CeScSb (I4/mmm), (001) surface, 8.1 Å film by r2SCAN → vacuum work function 2.3 eV
Ta5Nb2Ni6, (10-11) film, about 8 Å thick (on the ordered crystal's own axes), with V for the outermost Nb by PBEsol → vacuum work function 4.5 eV
Zr2Ti3Si4 (zirconium titanium silicide) (P2_1/c), (010) facet, 6.8 Å film by r2SCAN+SOC → vacuum work function 3.2 eV
Hf3SiC (110) surface (Cmcm), 13.0 Å film by rev-vdW-DF2 → vacuum work function 3.7 eV